Crystal, Symmetry, Case, Functional, Remark, Result
Ir2ZnIn, P4/mmm, -, r2SCAN meta-GGA, -, orbital-resolved DOS at EF for Ir 5d (eV⁻¹ per Ir atom) 0.35; orbital-resolved DOS at EF for Zn 3d (eV⁻¹ per Zn atom) 0.016; orbital-resolved DOS at EF for In 5s (eV⁻¹ per In atom) 0.011; orbital-resolved DOS at EF for In 5p (eV⁻¹ per In atom) 0.10
Pd4SrGe12, Im-3, -, r2SCAN meta-GGA, "metallic, and in good metals electrons carry most of the heat", "Pugh's ratio B/G 10.5; longitudinal wave velocity 3.95 km/s; shear wave velocity 1.15 km/s; Debye sound velocity vD 1.31 km/s; ΘD 145 K; κL,min 0.48 W m-1 K-1"
RuSe2Br6, C2/m, 99Ru Mössbauer effect, r2SCAN+rVV10, -, Ru isomer shift relative to Ru metal -0.68 mm/s; Mössbauer quadrupole coupling of ruthenium -0.77 mm/s; principal EFG component Vzz at the Ru site -9.97 ×10²¹ V/m²; electric field gradient asymmetry η at the ruthenium nucleus 0.05
Al5Fe2Ta, I4/mmm, -, r2SCAN meta-GGA, -, d(log moment)/d(log volume) 1.79; bulk modulus 132 GPa
Ag7Sb, Fm-3m, -, r2SCAN meta-GGA, -, bare plasma frequency ωpl 6.01 eV; rms band velocity at the Fermi level 10.8 ×10⁵ m/s; ρλ 15.1 ×10⁻¹⁶ Ω m²
SrPuO8Se2, P-1, -, r2SCAN meta-GGA, -, theoretical band-gap energy 1.37 eV
AuSr2O2F, R-3m, -, r2SCAN meta-GGA, -, mean atoms-in-molecules (AIM) basin volume for Sr 17.9 Å^3; mean atoms-in-molecules (AIM) basin volume for Au 31.1 Å^3; mean atoms-in-molecules (AIM) basin volume for O 15.6 Å^3; mean atoms-in-molecules (AIM) basin volume for F 16.3 Å^3
Zn6CuRhSr2, Fm-3m, -, r2SCAN meta-GGA, -, formation enthalpy -0.22 eV atom⁻¹
KAuI4O12, P1, -, r2SCAN meta-GGA, -, compression modulus 20 GPa
BiSc4PTe2, P2/m, -, r2SCAN meta-GGA, -, ρλ along the worst axis 34.4 ×10⁻¹⁶ Ω m²
PaRb12O7, R-3, -, HSE06 hybrid DFT, -, theoretical band-gap energy 0.00 eV
ordered Ni3Ge0.5Si0.5, P4/mmm, -, r2SCAN meta-GGA, -, imaginary part of the interband dielectric function at 0.5 eV 21; imaginary part of the interband dielectric function at 0.75 eV 38; imaginary part of the interband dielectric function at 1 eV 66; imaginary part of the interband dielectric function at 1.25 eV 80; imaginary part of the interband dielectric function at 1.5 eV 56; imaginary part of the interband dielectric function at 2 eV 29
MnGdGe, Pnma, 155Gd Mössbauer effect, r2SCAN meta-GGA, -, isomer shift δ at the Gd site referred to a source embedded in SmPd3 0.44 mm/s
Bi2ZnFeO6, R3, -, r2SCAN+U, -, largest spin magnetic moment in an atom-centered sphere 3.90 Bohr magnetons
Ag2MgSc8, C2/m, -, r2SCAN meta-GGA, -, theoretical band-gap energy 0.00 eV
Sn3Ni12Mo, P4/mmm, -, r2SCAN meta-GGA, -, average net Bader charge per Mo atom 0.77 e; average net Bader charge per Ni atom -0.20 e; average net Bader charge per Sn atom 0.54 e
FeBiPb2O6, C2/m, -, r2SCAN+U, -, ΔE to next VB (same spin) 0.01 eV
HoTbCF2, P3m1, -, r2SCAN shifted to the HSE06 gap, 4f levels left out, "theoretical optical absorption onset relative to Eg 0.17 eV; E_onset (direct absorption, α = 10/μm) 2.19 eV; direct contribution to the absorption coefficient at 589 nm 6.5 per μm; ideal solar conversion efficiency of a 0.5 micron thick PV cell without phonon-assisted absorption 19.4 %"
VPdK2Se4, Fddd, -, r2SCAN+rVV10, -, R at λ = 450 nm 28 %; R at λ = 550 nm 29 %; R at λ = 633 nm 28 %; R at λ = 650 nm 29 %
PtPd4La, Cmmm, -, r2SCAN meta-GGA, -, elastic constant C44 58.2 GPa; elastic constant C55 44.1 GPa; elastic constant C66 51.8 GPa
Ba2FeF6, Cmce, -, r2SCAN+U, -, formation enthalpy -3.60 eV atom⁻¹
GaAu2Ba2, C2/m, -, r2SCAN meta-GGA, -, number of electrons in occupied 5p states per Ba atom 6.0; DOS-weighted average of E − EF over occupied Ba 5p states -14.03 eV; number of electrons in occupied 5d states per Au atom 9.8; DOS-weighted average of E − EF over occupied Au 5d states -4.56 eV; number of electrons in occupied 4s states per Ga atom 1.6; DOS-weighted average of E − EF over occupied Ga 4s states -6.00 eV
IrTaO4, I41md, -, r2SCAN shifted to the HSE06 gap, -, "refractive index n (λ → ∞) 2.60; ion-clamped dielectric constant 6.74; 589 nm refractive index 2.80; birefringence in the long-wavelength limit 0.049; birefringence Δn at 589 nm 0.007; E_onset (direct absorption, α = 1/μm) 2.60 eV"
RhSeF, C2/m, -, r2SCAN+rVV10, -, conduction-band effective mass 0.60 m0